Calculated properties

Crystal; Symmetry; Theory; Remark; Bulk modulus [GPa]
rhombohedral Ga₄Al₃P₃Sb₄; No. 160; DFT-PBEsol; -; 62
rhombohedral CsBiSTe; No. 160; DFT-PBEsol; -; 33
orthorhombic LaYPt₄Ni₆; No. 71; PET-OMat-S (machine-learned potential); -; 152
rhombohedral Sc₄In₃N₇; No. 146; MACE-MPA-0+D3(BJ) (machine-learned potential); -; 191
orthorhombic Fe₃B₄; No. 71; DFT-PBEsol; -; 294
In3AlGa2P6; Cm; DFT-PBEsol; -; 75
In4AsSb3; C2/m; PET-OMat-S (machine-learned potential); -; 46
cubic antiperovskite Sr₃SnO; -; DFT (LDA); -; 56
TaMo5Mn2Ru4; I4mm; DFT-PBEsol; -; 287
monoclinic La₃Au₂Si₄; No. 12; DFT-PBEsol; -; 98
hexagonal HfZrN₂; No. 187; MACE-MPA-0 (machine-learned potential); -; 249
monoclinic Sc₂Te₃; No. 12; PET-MAD-S 1.6 (machine-learned potential); -; 40
tetragonal NiAg₂Cu₄; No. 107; EAM (force field); doubtful: it relaxed to a cell whose proportions differ from the given one's by over 8%; 111
trigonal Zr₆N₆TeS₂; No. 162; PET-OMAD-S (machine-learned potential); -; 156
orthorhombic Sr₃Sn₅; No. 63; DFT-PBEsol; -; 36
tetragonal BaScSn; No. 129; DFT-PBEsol; -; 36
Ge3Te4; C2/m; DFT-PBEsol; -; 42
tetragonal Sc₂AlN₃; No. 139; PET-OMat-S+D3(BJ) (machine-learned potential); -; 216
WNi3; Pm-3n; SG4; -; 269
tetragonal Ta₈Cr; No. 139; DFT-PBEsol; -; 211
tetragonal La₂AuGe; No. 123; DFT-PBEsol; -; 68
tetragonal Pd₅Cu₂Sb; No. 139; DFT-PBEsol; -; 183
tetragonal FePd₄; No. 87; EAM (force field); -; 200
monoclinic SrCa₄S₅; No. 12; DFT-PBEsol; -; 59